First-principles data

formula & symmetry & functional & Ni-projected spin moment magnitude from a calculation with spin-orbit coupling [Bohr magnetons] & Rh-projected spin moment magnitude from a calculation with spin-orbit coupling [Bohr magnetons] & Ir-projected spin moment magnitude from a calculation with spin-orbit coupling [Bohr magnetons] & total spin moment (SOC included) [μB per formula unit] \\
\hline
NbNiRhIr & No. 47 & DFT (r2SCAN) & 0.47 & 0.22 & 0.16 & 0.67 \\